{"compound": "Q³ α-cristobalite SiO2(101) surface (4.9 SiOH nm⁻²)", "system": "band of the symmetric N-C stretch of CH3 bonded to N (mixed with the rock of CH3 bonded to N; 2 modes per cell) at the reacting site before the step O-Hf(C5H5)(NMe2)2* → O-HfH(C5H5)(NMe2)* + MeN=CH2 (earlier: HfCp(NMe2)3 binds at O-H and loses NMe2 as HNMe2), cell area 1.6 nm²", "method": "r2SCAN+rVV10", "remark": "such values missed their lab check in r2SCAN+rVV10", "harmonic wavenumber of the band's lowest mode [cm-1]": 937, "harmonic wavenumber of the band's highest mode [cm-1]": 963, "harmonic wavenumber (as seen by a field normal to the surface) [cm-1]": 938, "harmonic wavenumber (as seen by a field parallel to the surface) [cm-1]": 948}
{"compound": "otherwise H-covered Si(001)-2×1", "system": "band of the bend of GeH bonded to Ge and two Si (2 modes per cell) at the reacting site after the step NH3(g) → NH2* + H* (at the two atoms of one dimer (bare Ge and bare Ge)), 2.4 nm² cell", "method": "r2SCAN+rVV10", "remark": "the product may have lower forms", "harmonic wavenumber of the band's lowest mode [cm-1]": 542, "harmonic wavenumber of the band's highest mode [cm-1]": 573, "harmonic wavenumber (as seen by a field normal to the surface) [cm-1]": 542, "harmonic wavenumber (as seen by a field parallel to the surface) [cm-1]": 563}
{"compound": "clean β-Si3N4(0001) surface", "system": "band of the rock of CH2 bonded to C and N (mixed with the rock of CH3 bonded to C; 3 modes per cell) at the reacting site after the step Hf(NEtMe)4 → Hf(NEtMe)3* + NEtMe*, cell area 1.5 nm²", "method": "r2SCAN+rVV10", "remark": "such values missed their lab check in r2SCAN+rVV10; the product may have lower forms", "harmonic wavenumber of the band's lowest mode [cm-1]": 778, "harmonic wavenumber of the band's highest mode [cm-1]": 798}